DFT results

When the loss of one Cl atom from adsorbed MoOCl4 to the Mo(110) surface, leaving MoOCl3* and Cl*, at a CH3 precoverage of 7.1 per nm² (1.12 nm² cell) is calculated with r2SCAN+rVV10//rev-vdW-DF2 (remark: the same calculation in rev-vdW-DF2 missed its lab check on clean surfaces' barriers; the barrier may be too high, as the path starts above the reactants' lowest state; the layer rearranges into a higher form than its reference, and a lower one may exist; the clean surface's value is doubtful), the energy of the transition state less that on the clean surface, both relative to the gas is 3.90 eV.
We ran rev-vdW-DF2 on the reaction (CH3)3CNH2* → CH3C(CH2)(CH3)NH2* + H* on Ru(0001) precovered with 1.9 (EtCp) per nm² (1.59 nm² cell) (remark: this method missed its lab check on clean surfaces' barriers; the clean surface's cell may differ in width) and found that its energy of the transition state less that on the clean surface, both relative to the gas is 0.49 eV.